Simulation summary

HfBa2S4 (space group No. 139)
functional: r2SCAN+rVV10
magnetic moment: 0.0 μ_B/atom